Sr₂Ir (No. 140)
functional: r2SCAN meta-GGA
density of states within about 0.2 eV of the Fermi energy: 0.500 states/eV per atom
total energy with respect to the Fm3̄m structure: 6.16 meV atom⁻¹

Ba₃IrO₆ (No. 225)
functional: r2SCAN meta-GGA
E_form: -2.20 eV per atom

neptunium triiodide (NpI₃) (No. 176)
functional: PBEsol+U
remark: not the ground state
calculated band gap E_g: 2.08 eV

TiZr₂S₅Se (No. 8)
functional: HSE06+D3
⟨d_NN⟩ (Zr site, 6-fold coordination): 2.556 Å

Ag₄Ge (No. 125)
functional: DFT (PBEsol)
reflectance R at λ = 589 nm: 65.97 %
extinction coefficient at 193 nm: 1.539

germyl chloride (GeH₃Cl) (No. 36), biaxial ε_∥ = -2%, (001) plane
functional: DFT-LDA
electron effective mass: 0.53 m₀

SrCa3Ge6 (Pm)
functional: PET-OMat-S (machine-learned potential)
remark: without LO-TO splitting
highest optical phonon frequency at Γ: 238 cm⁻¹

CaLaIr₄As₄ (No. 123), biaxial ε_∥ = +1.5%, (001) plane
functional: r2SCAN meta-GGA
a: 4.104 Å
lattice constant c: 11.64 Å
mass per unit volume: 10.57 g/cc
average nearest-neighbor distance: 2.631 Å
shortest center-to-vertex distance in the Ca coordination polyhedron: 3.269 Å
longest Ca–X distance (X = first-shell neighbor): 3.528 Å

manganese(II) telluride (MnTe) (No. 136)
functional: DFT-LDA
remark: not the ground state
density of states within about 0.2 eV of the Fermi energy: 0.411 states/eV per atom
DOS spin polarization near E_F: -59.04 %
largest single-site spin moment (m_max): 4.241 μ_B
experimental value: MnTe (NiAs type, P63/mmc): ordered moment 5 μB (for Mn)

Y6ScInN8 (P2/m)
functional: DFT (PBEsol)
directionally averaged hole effective mass (harmonic mean): 0.433 m₀

CuAu₂Sn₄ (No. 166)
functional: r2SCAN meta-GGA
average volume per atom: 22.7 A^3/atom

SrNi₂Ga₂ (No. 129)
functional: optB88-vdW
remark: doubtful: it includes the strain energy of another functional's geometry
E_form: -0.45 eV per atom

Au₃AgIn₃Sb₂ (No. 22)
functional: r2SCAN meta-GGA
average volume per atom: 24.0 A^3/atom

Ni₃CuInBi (No. 156)
functional: DFT (PBEsol)
average volume per atom: 14.4 A^3/atom

Pt3CuGe6 (R-3m), +1% uniaxial strain along [0001]
functional: MACE-MPA-0 (machine-learned potential)
strain energy per atom: 0.721 meV atom⁻¹
uniaxial normal stress (compression negative): 1.276 GPa

Cd₂Si₂PAs₃ (No. 8), P1 site ordering, fraction of unlike pairs = 50%
functional: HSE06 hybrid DFT
remark: doubtful: it includes the strain energy of another functional's geometry
E_form: -0.11 eV per atom

Zr₅WZn₂ (No. 139), biaxial ε_∥ = -3%, (110) plane
functional: r2SCAN meta-GGA
density of states within about 0.2 eV of the Fermi energy: 1.051 states/eV per atom
strain energy per atom: 2.876 meV atom⁻¹
direction-averaged in-plane stress σ_ip (positive for tension): -1.168 GPa

Ca₂SF₂ (No. 164)
functional: HSE06 hybrid DFT
remark: doubtful
directionally averaged hole effective mass (harmonic mean): 1.103 m₀

AlSe₂ (No. 2)
functional: HSE06+D3
calculated band gap E_g: 1.82 eV

Ni₅Al (No. 123)
functional: MS-B86bl
magnetic moment: 0.31 μ_B/atom

Rb₂GeSe₂O₈ (No. 166)
functional: evGW0@r²SCAN
calculated band gap E_g: 5.51 eV

Ca₂TeSeS₂ (No. 25)
functional: optB88-vdW
calculated band gap E_g: 0.00 eV

TiCo₆Al₆ (No. 71), biaxial ε_∥ = -2%, (001) plane
functional: DFT (PBEsol)
longest Ti–X distance (X = first-shell neighbor): 3.121 Å
perpendicular strain ε_⊥ along the (001) normal: 1.642 %

Mo₂Pd₃Au₃ (No. 59)
functional: PBEsol+DMFT
maximum dynamically screened moment of a d shell in the paramagnetic state: 1.396 μ_B
largest equal-time local magnetic moment of any d shell: 2.316 μ_B
m*/m_band: 1.745